Relaxed structures from a DFT study of interstitial Mg at the perfect basal screw dislocation in AlN (P63mc)

They can include metastable forms and reference structures, such as a clean host or a free molecule. Learned potentials proposed many of the starting structures, and made any amorphous part.

The defect in the perfect supercell (Al288MgN288, charge -2), relaxed in r2SCAN:
577
Lattice="16.144 -14.9349 0 16.144 14.9349 0 0 0 12.4276" pbc="T T T"
Al 14.327 -12.42 0.003
N 19.758 -10.536 0.003
Al 12.545 -9.96 0
Al 17.935 -10.017 0.019
N 12.542 -8.06 -0.001
N 17.944 -8.086 0.004
Al 14.347 -7.5 0.007
N 14.342 -5.593 0.001
Al 12.548 -5.008 0
Al 17.94 -5.012 0.002
N 17.94 -3.11 -0.001
Al 14.345 -2.528 -0.001
Al 19.736 -2.525 -0.001
Al 25.13 -2.509 -0.001
Al 3.456 -2.427 0.049
N 8.967 -0.61 -0.001
N 30.512 -0.608 0.036
Al 7.17 -0.012 0.001
Al 28.712 -0.014 0.012
N 7.185 1.892 0.001
Al 14.339 12.389 0.004
N 17.757 12.921 0.309
Mg 17.004 11.254 1.031
Al 20.653 -9.946 1.545
N 20.648 -8.049 1.549
Al 26.038 -4.988 1.549
N 4.459 -3.099 1.54
Al 6.248 -2.498 1.544
N 17.04 -0.63 1.55
Al 26.009 -0.016 1.55
N 20.628 1.861 1.55
Al 17.04 2.438 1.549
N 17.04 4.334 1.546
N 22.427 4.344 1.55
Al 15.242 4.917 1.546
N 15.231 6.81 1.54
Al 11.674 7.444 1.55
Al 17.035 7.388 1.543
Al 22.409 7.444 1.549
N 11.683 9.344 1.548
N 17.007 9.261 1.549
Al 15.088 9.698 1.543
Al 20.602 9.927 1.523
N 15.012 11.503 1.451
N 15.16 -12.95 1.564
Al 17.063 -12.661 1.566
N 17.045 -10.603 1.562
N 11.644 -10.544 1.551
Al 15.264 -10.012 1.562
N 9.849 -8.07 1.55
N 15.246 -8.084 1.557
Al 11.644 -7.485 1.553
Al 17.043 -7.509 1.556
Al 22.439 -7.475 1.552
N 6.269 -5.591 1.552
N 11.645 -5.584 1.552
N 17.04 -5.597 1.553
N 22.436 -5.578 1.551
Al 9.85 -4.999 1.55
Al 15.245 -5.014 1.553
Al 20.637 -5.008 1.552
N 9.854 -3.1 1.55
N 15.245 -3.111 1.552
N 20.635 -3.106 1.551
N 26.025 -3.091 1.551
Al 11.649 -2.521 1.551
Al 17.04 -2.529 1.552
Al 22.432 -2.517 1.551
Al 27.843 -2.501 1.564
N 6.291 -0.595 1.567
N 11.656 -0.622 1.552
N 22.422 -0.617 1.551
N 27.793 -0.589 1.556
Al 4.502 0.041 1.56
Al 9.862 -0.028 1.552
Al 15.246 -0.046 1.551
Al 20.63 -0.038 1.55
Al 31.336 0.075 1.644
N 4.506 1.942 1.578
N 9.868 1.87 1.553
N 15.247 1.851 1.55
N 25.994 1.888 1.551
Al 11.66 2.447 1.551
Al 6.297 2.495 1.555
Al 22.424 2.45 1.55
Al 27.79 2.487 1.552
N 11.659 4.338 1.551
N 6.306 4.394 1.553
Al 20.633 4.909 1.558
Al 9.877 4.959 1.551
Al 25.997 4.964 1.551
N 20.638 6.79 1.567
N 9.875 6.857 1.55
N 0.977 0.172 1.706
Al 16.987 13.295 2.024
Al 14.605 12.535 2.981
Al 14.318 -12.429 3.129
N 14.331 -10.525 3.13
N 19.78 -10.477 3.116
Al 12.542 -9.966 3.11
Al 17.938 -10.007 3.1
N 12.54 -8.063 3.107
N 17.944 -8.079 3.109
N 23.335 -8.062 3.107
Al 8.954 -7.483 3.104
Al 14.344 -7.496 3.102
Al 19.736 -7.495 3.106
N 8.955 -5.584 3.105
N 14.341 -5.59 3.104
N 19.737 -5.588 3.106
N 25.129 -5.581 3.101
Al 7.158 -4.993 3.1
Al 12.547 -5.006 3.105
Al 17.94 -5.013 3.105
Al 23.339 -4.992 3.103
N 7.161 -3.094 3.101
N 12.549 -3.106 3.105
N 17.94 -3.111 3.104
N 23.331 -3.094 3.104
N 28.75 -3.059 3.104
Al 3.584 -2.495 3.099
Al 8.954 -2.51 3.103
Al 14.345 -2.528 3.105
Al 19.736 -2.525 3.104
Al 25.133 -2.505 3.104
N 3.597 -0.565 3.127
N 8.974 -0.611 3.109
N 14.348 -0.629 3.104
N 19.732 -0.625 3.103
N 25.11 -0.603 3.107
Al 7.183 -0.01 3.11
Al 12.554 -0.039 3.105
Al 17.937 -0.045 3.103
Al 23.32 -0.027 3.105
Al 28.642 0.026 3.135
N 7.191 1.893 3.112
N 12.557 1.859 3.105
N 17.936 1.851 3.101
N 23.313 1.872 3.107
N 28.651 1.935 3.121
Al 14.35 2.443 3.104
Al 19.73 2.44 3.106
Al 8.98 2.472 3.107
Al 25.106 2.471 3.107
Al 3.662 2.582 3.137
N 14.35 4.338 3.104
N 19.729 4.333 3.108
N 8.984 4.372 3.107
N 25.104 4.373 3.107
Al 12.552 4.928 3.103
Al 17.938 4.925 3.103
Al 7.193 4.974 3.108
Al 23.311 4.954 3.103
N 12.542 6.813 3.103
N 17.939 6.817 3.099
N 23.309 6.854 3.103
Al 14.336 7.374 3.126
Al 19.732 7.416 3.097
Al 8.987 7.457 3.104
N 19.738 9.311 3.093
Al 17.947 9.89 3.119
Al 12.585 9.988 3.104
N 17.967 11.807 3.069
N 18.029 -12.809 3.245
N 30.394 -0.469 3.185
N 14.311 9.236 3.161
Al 1.909 0.291 3.289
Al 27.844 -2.491 4.635
Al 15.24 9.939 4.646
Al 20.617 9.944 4.647
Al 17.005 12.477 4.591
N 15.256 -12.987 4.683
Al 17.036 -12.357 4.73
N 11.641 -10.541 4.671
N 17.028 -10.478 4.698
Al 15.231 -9.944 4.674
Al 20.654 -9.933 4.674
N 9.851 -8.068 4.659
N 15.237 -8.047 4.667
N 20.648 -8.042 4.67
Al 11.647 -7.484 4.66
Al 17.044 -7.496 4.658
Al 22.441 -7.471 4.66
N 6.269 -5.588 4.656
N 11.647 -5.584 4.66
N 17.04 -5.589 4.659
N 22.437 -5.575 4.657
Al 9.851 -4.999 4.658
Al 15.244 -5.013 4.657
Al 20.638 -5.002 4.656
Al 26.03 -4.984 4.655
N 4.483 -3.086 4.66
N 9.854 -3.099 4.659
N 15.244 -3.111 4.657
N 20.636 -3.103 4.656
N 26.025 -3.088 4.657
Al 6.272 -2.501 4.659
Al 11.65 -2.519 4.658
Al 17.04 -2.529 4.657
Al 22.432 -2.514 4.657
N 6.295 -0.6 4.666
N 11.659 -0.621 4.659
N 17.039 -0.631 4.656
N 22.422 -0.616 4.659
N 27.769 -0.589 4.685
N 0.928 -0.518 4.69
Al 4.513 0.006 4.678
Al 9.867 -0.025 4.66
Al 15.246 -0.043 4.657
Al 20.629 -0.037 4.658
Al 25.995 -0.013 4.67
Al 31.388 0.04 4.672
N 4.522 1.912 4.682
N 9.872 1.874 4.66
N 15.248 1.854 4.657
N 20.627 1.86 4.658
N 25.989 1.891 4.667
Al 17.042 2.44 4.656
Al 6.306 2.489 4.671
Al 11.664 2.454 4.66
Al 22.418 2.46 4.658
Al 27.781 2.493 4.674
N 11.664 4.348 4.661
N 17.043 4.333 4.654
N 6.3 4.391 4.665
N 22.416 4.359 4.657
Al 15.251 4.923 4.661
Al 20.622 4.944 4.658
Al 9.879 4.962 4.659
Al 25.995 4.967 4.662
N 15.254 6.809 4.667
N 20.623 6.841 4.658
N 9.877 6.86 4.658
Al 17.037 7.428 4.651
Al 22.41 7.447 4.655
Al 11.672 7.456 4.651
N 17.037 9.322 4.655
N 11.668 9.353 4.652
N 15.245 11.822 4.668
N 17.951 -13.004 6.247
Al 14.343 -12.438 6.23
N 14.335 -10.535 6.229
N 19.743 -10.529 6.217
Al 12.544 -9.962 6.221
Al 17.947 -9.933 6.232
N 12.545 -8.061 6.217
N 23.335 -8.064 6.214
N 17.949 -8.04 6.224
Al 8.955 -7.483 6.212
Al 14.341 -7.477 6.218
Al 19.743 -7.468 6.219
N 8.955 -5.584 6.212
N 14.341 -5.579 6.216
N 19.738 -5.573 6.214
N 25.125 -5.58 6.208
Al 7.159 -4.994 6.21
Al 12.546 -5.002 6.213
Al 17.939 -5.007 6.212
Al 23.334 -4.992 6.211
N 7.165 -3.094 6.216
N 12.548 -3.104 6.212
N 17.939 -3.107 6.211
N 23.329 -3.095 6.211
N 28.707 -3.087 6.212
Al 3.569 -2.487 6.21
Al 8.958 -2.51 6.214
Al 14.345 -2.527 6.21
Al 19.735 -2.525 6.21
Al 25.129 -2.505 6.207
N 3.601 -0.58 6.221
N 8.974 -0.611 6.214
N 14.348 -0.63 6.209
N 19.731 -0.628 6.209
N 25.102 -0.605 6.221
N 30.501 -0.585 6.228
Al 1.804 0.023 6.249
Al 7.184 -0.011 6.219
Al 12.556 -0.037 6.211
Al 17.938 -0.046 6.209
Al 23.315 -0.024 6.214
Al 28.705 -0.007 6.213
N 17.939 1.849 6.206
N 7.195 1.889 6.221
N 12.559 1.859 6.211
N 23.31 1.876 6.213
N 28.693 1.901 6.218
Al 14.351 2.445 6.21
Al 19.729 2.449 6.209
Al 3.6 2.502 6.223
Al 8.983 2.472 6.215
Al 25.101 2.474 6.217
N 14.35 4.339 6.21
N 19.728 4.346 6.208
N 8.983 4.372 6.213
N 25.099 4.375 6.215
Al 12.563 4.95 6.207
Al 17.935 4.94 6.205
Al 7.194 4.973 6.217
Al 23.308 4.958 6.211
N 12.563 6.847 6.205
N 17.937 6.836 6.2
N 23.308 6.858 6.209
Al 14.359 7.442 6.208
Al 19.721 7.449 6.204
Al 8.986 7.457 6.21
N 14.355 9.335 6.211
N 19.723 9.351 6.202
Al 12.57 9.948 6.204
Al 17.926 9.966 6.193
N 17.922 11.868 6.191
Al 14.361 12.44 6.195
N 17.036 4.325 7.747
N 17.048 9.351 7.74
N 15.246 -13.027 7.779
Al 17.04 -12.425 7.782
N 11.646 -10.553 7.771
N 17.037 -10.524 7.773
Al 15.242 -9.955 7.774
Al 20.642 -9.956 7.771
N 9.854 -8.071 7.765
N 15.243 -8.055 7.77
N 20.643 -8.056 7.769
Al 11.647 -7.483 7.769
Al 17.041 -7.477 7.775
Al 22.436 -7.477 7.766
N 6.264 -5.585 7.761
N 11.648 -5.583 7.767
N 17.038 -5.578 7.77
N 22.432 -5.579 7.763
Al 9.852 -4.998 7.765
Al 15.242 -5.003 7.769
Al 20.637 -4.997 7.767
Al 26.024 -4.99 7.761
N 4.466 -3.085 7.774
N 9.854 -3.1 7.768
N 15.243 -3.105 7.766
N 20.634 -3.1 7.765
N 26.018 -3.092 7.763
Al 6.259 -2.499 7.77
Al 11.649 -2.519 7.766
Al 17.041 -2.529 7.765
Al 22.429 -2.514 7.763
Al 27.819 -2.499 7.761
N 0.9 -0.582 7.764
N 6.285 -0.597 7.767
N 11.66 -0.622 7.764
N 17.04 -0.631 7.763
N 22.421 -0.617 7.766
N 27.802 -0.596 7.769
Al 4.491 0.004 7.775
Al 9.87 -0.024 7.766
Al 15.246 -0.049 7.762
Al 20.629 -0.04 7.762
Al 26.012 -0.016 7.766
Al 31.393 -0.003 7.784
N 15.247 1.845 7.759
N 4.503 1.907 7.769
N 9.877 1.875 7.765
N 20.628 1.855 7.758
N 26.002 1.887 7.766
Al 17.038 2.435 7.755
Al 6.292 2.484 7.769
Al 11.667 2.459 7.763
Al 22.416 2.461 7.764
Al 27.797 2.478 7.771
N 6.293 4.386 7.766
N 11.666 4.356 7.76
N 22.416 4.36 7.763
Al 15.25 4.938 7.758
Al 20.623 4.948 7.757
Al 9.879 4.962 7.764
Al 25.998 4.963 7.767
N 15.255 6.835 7.758
N 20.624 6.847 7.752
N 9.877 6.859 7.762
Al 17.047 7.447 7.754
Al 11.672 7.451 7.759
Al 22.41 7.45 7.761
N 11.667 9.348 7.758
Al 15.252 9.947 7.757
Al 20.609 9.947 7.764
N 15.248 11.848 7.765
Al 17.039 12.452 7.774
N 17.954 -12.998 9.302
Al 14.343 -12.444 9.33
N 14.339 -10.541 9.321
N 19.743 -10.53 9.319
Al 12.547 -9.968 9.323
Al 17.94 -9.961 9.331
N 12.545 -8.065 9.321
N 17.945 -8.058 9.323
N 23.333 -8.065 9.317
Al 8.955 -7.484 9.317
Al 14.343 -7.484 9.325
Al 19.74 -7.483 9.323
N 8.957 -5.584 9.316
N 14.341 -5.583 9.322
N 19.738 -5.582 9.32
N 25.121 -5.584 9.313
Al 7.161 -4.99 9.314
Al 12.546 -5.002 9.321
Al 17.94 -5.007 9.324
Al 23.331 -4.995 9.317
N 7.154 -3.091 9.326
N 12.549 -3.104 9.32
N 17.94 -3.107 9.32
N 23.323 -3.097 9.316
N 28.708 -3.094 9.314
Al 3.564 -2.482 9.341
Al 8.95 -2.509 9.322
Al 14.345 -2.526 9.321
Al 19.736 -2.523 9.319
Al 25.118 -2.505 9.313
N 3.594 -0.575 9.321
N 8.976 -0.611 9.316
N 14.348 -0.628 9.318
N 19.731 -0.624 9.318
N 25.113 -0.605 9.319
N 30.483 -0.596 9.332
Al 1.793 0.038 9.305
Al 7.185 -0.01 9.317
Al 12.553 -0.04 9.318
Al 17.937 -0.047 9.316
Al 23.322 -0.027 9.317
Al 28.701 -0.01 9.323
N 17.936 1.849 9.311
N 7.194 1.891 9.316
N 12.556 1.855 9.315
N 23.315 1.871 9.314
N 28.691 1.896 9.321
Al 14.348 2.434 9.307
Al 19.733 2.433 9.31
Al 3.598 2.503 9.32
Al 8.981 2.472 9.317
Al 25.107 2.47 9.319
N 14.345 4.322 9.298
N 19.736 4.32 9.302
N 8.982 4.371 9.315
N 25.103 4.371 9.318
Al 12.562 4.945 9.312
Al 17.946 4.901 9.291
Al 7.191 4.971 9.319
Al 23.311 4.955 9.316
N 12.56 6.842 9.311
N 17.956 6.778 9.271
N 23.311 6.855 9.312
Al 14.356 7.436 9.308
Al 19.725 7.43 9.308
Al 8.983 7.454 9.315
N 14.35 9.334 9.3
N 19.723 9.336 9.316
Al 12.568 9.941 9.313
Al 17.921 9.954 9.31
Al 14.372 12.433 9.332
N 17.92 11.864 9.355
N 16.994 9.138 10.724
N 0.861 -0.487 10.787
Al 20.633 4.91 10.849
N 15.225 6.752 10.841
N 20.639 6.79 10.832
Al 17.016 7.301 10.806
N 15.226 -13.008 10.884
Al 17.047 -12.455 10.873
N 11.646 -10.554 10.874
N 17.034 -10.538 10.867
Al 15.245 -9.966 10.876
Al 20.642 -9.964 10.877
N 9.852 -8.072 10.871
N 15.243 -8.062 10.873
N 20.643 -8.061 10.873
Al 11.646 -7.483 10.874
Al 17.044 -7.498 10.883
Al 22.435 -7.481 10.873
N 6.275 -5.585 10.858
N 11.646 -5.584 10.873
N 17.041 -5.591 10.876
N 22.434 -5.581 10.872
Al 9.85 -4.998 10.872
Al 15.244 -5.013 10.877
Al 20.637 -5.004 10.875
Al 26.021 -4.992 10.866
N 4.438 -3.075 10.909
N 9.853 -3.1 10.873
N 15.245 -3.111 10.874
N 20.635 -3.104 10.873
N 26.005 -3.094 10.861
Al 6.24 -2.491 10.885
Al 11.648 -2.521 10.873
Al 17.04 -2.528 10.874
Al 22.431 -2.516 10.872
Al 27.801 -2.498 10.86
N 6.302 -0.594 10.862
N 11.656 -0.623 10.872
N 17.039 -0.629 10.871
N 22.424 -0.618 10.87
N 27.803 -0.595 10.876
Al 4.514 0.031 10.866
Al 9.862 -0.027 10.873
Al 15.245 -0.045 10.871
Al 20.631 -0.04 10.871
Al 26.013 -0.016 10.874
Al 31.383 0.021 10.887
N 4.52 1.931 10.854
N 9.869 1.872 10.872
N 15.246 1.853 10.867
N 20.628 1.857 10.869
N 25.999 1.886 10.871
Al 17.043 2.432 10.865
Al 22.424 2.45 10.87
Al 6.298 2.492 10.869
Al 11.662 2.45 10.867
Al 27.795 2.476 10.875
N 11.663 4.345 10.861
N 17.044 4.327 10.858
N 22.427 4.344 10.868
N 6.301 4.392 10.872
Al 15.236 4.883 10.854
Al 9.877 4.957 10.869
Al 25.999 4.961 10.872
N 9.872 6.854 10.867
Al 11.667 7.442 10.866
Al 22.407 7.448 10.863
N 11.657 9.338 10.858
Al 15.272 9.898 10.863
Al 20.619 9.953 10.872
N 15.27 11.815 10.879
Al 17.06 12.518 10.983
Al 18.071 9.628 12.17
N 14.311 9.205 12.34
N 17.985 -12.996 12.362
N 14.332 -10.523 12.422
N 23.336 -8.063 12.425
Al 8.951 -7.485 12.424
Al 19.733 -7.494 12.426
N 8.953 -5.586 12.424
N 19.735 -5.588 12.425
N 25.128 -5.582 12.424
Al 7.155 -4.995 12.422
Al 23.336 -4.995 12.426
N 7.159 -3.093 12.426
N 12.55 -3.107 12.426
N 23.329 -3.097 12.425
N 28.666 -3.096 12.392
Al 8.95 -2.509 12.426
N 14.347 -0.628 12.425
N 19.732 -0.626 12.425
N 25.112 -0.609 12.424
N 3.706 -0.497 12.42
Al 1.82 -0.079 12.425
Al 12.552 -0.041 12.425
Al 17.938 -0.045 12.424
Al 23.322 -0.031 12.424
N 12.554 1.855 12.423
N 17.938 1.853 12.422
N 23.316 1.867 12.423
N 28.681 1.895 12.426
Al 14.347 2.433 12.424
Al 19.733 2.441 12.422
Al 3.6 2.485 12.418
Al 8.977 2.469 12.426
Al 25.106 2.47 12.425
N 14.344 4.324 12.422
N 19.735 4.338 12.418
N 8.984 4.369 12.424
N 25.103 4.371 12.425
Al 12.547 4.922 12.422
Al 17.937 4.912 12.416
Al 7.195 4.973 12.425
Al 23.31 4.951 12.422
N 12.533 6.806 12.419
N 17.941 6.81 12.402
N 23.303 6.852 12.42
Al 14.332 7.348 12.38
Al 19.779 7.318 12.413
Al 8.986 7.455 12.424
N 19.86 9.163 12.397
Al 12.57 9.938 12.408
